TiIr2O6 in P21 (no spin) was studied in r2SCAN+rVV10, where its cell volume per atom equals 10.5 Å³/atom. In$_4$As$_2$S$_3$ in P1 was studied in r2SCAN+rVV10, where its cell volume per atom equals 27.3 Å³/atom.